- the reactant complex of the gas-phase protolysis RhF6 + H2O2 → Rh(OOH)F5 + HF, quartet: ωB97X-D3(BJ) S − ΣS(free reactants) at 298 K, 1 bar -138.8 J/(mol K), internuclear distance R(F–H) of the additional bond between the two reactant fragments 1.29 angstrom, order of the additional fluorine-hydrogen bond between the two reacting species from Mayer analysis 0.32, Hirshfeld charge of the first reactant fragment -0.35 e, excess of spin-up over spin-down electrons on the first reactant's atoms 2.00